First-principles data

DFT (LDA) predicts that the (110) surface plane of HfTiN2 (space group P4/mmm, No. 123) (8.8 Å thick) has a N(E) within ~0.2 eV of EF of 0.469 states/eV per atom.
HSE06@PBE gives the (100) surface plane of Cd2MgSe3 (space group I-4m2, No. 119) (8.6 Å thick) an E_vac − E_VBM of 6.47 eV.
DFT-PBEsol gives Zr at the Y position in MgYAg (space group P31m, No. 157) (substitution level 1/9) a substitution energy E_sub of 0.97 eV.
DFT-HSE06 gives W2MoSi6 (space group C222, No. 21) a theoretical Eg^dir of 0.997 eV.